PbMoTiC (space group P6₃mc) was studied in GGA-PBEsol, where its B_0 equals 136 GPa.